ReNa2NCl4 in P4mm, tetragonal was studied in rev-vdW-DF2, where its net spin moment equals 0.00 μB/atom.

Heusler Pd2TiAl in Fm-3m was studied in r2SCAN+rVV10, where its mean atomic volume equals 14.8 A^3/atom.

Pb2Cd2TbNa3 in Fmm2, orthorhombic was studied in r²SCAN, where its theoretical density equals 6.91 g/cm³ and its total DOS at the Fermi energy equals 0.225 per eV per atom.

Within r²SCAN, Th2ZnMgN4 in Pmc2_1, orthorhombic is found to have a ΔH_f of -1.29 eV per atom.

ScMgS2 in R-3m, rhombohedral was studied in r2SCAN, from the optical spectrum, where its intraband plasma frequency equals 4.00 eV.

Within r²SCAN, AgLa2SBr5 in Pm, monoclinic is found to have a theoretical density of 5.05 g/cm³ and a crystal binding energy relative to isolated atoms of 4.17 eV per atom.

Within HSE06, KHF2 in Pnnm is found to have a calculated electronic band gap of 8.97 eV.

Within r²SCAN, AcPd3 in R-3m is found to have a mean atomic volume of 20.1 A^3/atom.

RhBe in Pm-3m was studied in r²SCAN, where its absorption length at 30.4 nm (TDDFT) equals 22.3 nm, its absorption length at 58.4 nm (TDDFT) equals 5.6 nm, its reflectance at a wavelength of 30.4 nm from time-dependent density functional theory equals 0.92 % and its reflectance at a wavelength of 58.4 nm from time-dependent density functional theory equals 26.4 %.

Within r2SCAN, of the electrons alone, at long wavelengths, LiZnP in F-43m is found to have an optical refractive index of 2.961 and a Δn of 0.000.

Within r2SCAN+rVV10, In3SbSe2 in P3m1 is found to have a ΔH_f of -0.42 eV per atom.

Nb2BiLaO8 in P2, monoclinic was studied in r²SCAN (remark: without LO-TO splitting), where its maximum zone-center phonon frequency (no LO-TO splitting) equals 763 cm⁻¹.

InSb2Se4Br in C2/m, monoclinic was studied in HSE06+D3, where its net spin moment equals 0.00 μB/atom.

GaNaTeS in Ima2, orthorhombic was studied in r2SCAN+rVV10, where its net spin moment equals 0.00 μB/atom.

Cu3In3Se4Br4 in P-4 was studied in r²SCAN, where its r2SCAN high-frequency relative permittivity equals 6.93.

Within r²SCAN, Re2WRb4O12 in P-3, trigonal (remark: without LO-TO splitting) is found to have a maximum zone-center phonon frequency (no LO-TO splitting) of 1010 cm⁻¹.

arsenopyrite-type RuSbTe in P21/c (temperature: 300) was studied in Boltzmann equation in PET-OMAD, on a structure that the potential relaxed and DFT didn't, where its average lattice thermal conductivity at 300 K from the Boltzmann transport equation with a machine-learned potential equals 15.62 W/(m K), its maximum directional lattice thermal conductivity κ_lat at T = 300 K (BTE with MLIP force constants) equals 16.63 W/(m K), its κ_L along the lowest-κ direction at 300 K (MLIP, BTE) equals 14.93 W/(m K), its ratio of maximum to minimum directional lattice thermal conductivity at 300 K from the Boltzmann transport equation with a machine learning interatomic potential equals 1.11, its directionally averaged lattice thermal conductivity κ_L of the isotopically pure crystal at 300 K from the phonon BTE with an ML potential equals 16.33 W/(m K) and its average phonon linewidth as a percentage of frequency at 300 K from a BTE calculation with a machine learning potential (MLP) equals 0.3 %.

CuCsO2 in Cmcm, orthorhombic was studied in HSE06, where its calculated minimum direct band gap equals 3.29 eV.

CrSBr in Pmmn was studied in r2SCAN, averaged at 300 K, where its avg. m_h* equals 1.10 mₑ.

CrW4 in I4/m, tetragonal was studied in time-dependent LDA, where its main EELS peak energy (TDDFT) equals 25.5 eV.

W2O5Cl2 in Cmm2, orthorhombic was studied in r2SCAN+U+rVV10, where its net spin moment equals 0.00 μB/atom.

Within r²SCAN, MgBCH in P2/m, monoclinic is found to have a net spin moment of 0.00 μB/atom.

CrMnTe2Cl in R3m, rhombohedral was studied in r2SCAN+rVV10, where its theoretical density equals 5.26 g/cm³ and its crystal binding energy relative to isolated atoms equals 3.48 eV per atom.

Within HSE06, rutile MgF2 in P4_2/mnm, tetragonal is found to have a calculated electronic band gap of 9.47 eV. Experiment gives it a band gap of 12.2 eV.